{"compound": "A15 GaNb3", "method": "optB88-vdW", "density of states within about 0.4 eV of the Fermi energy [states/eV per atom]": 1.280}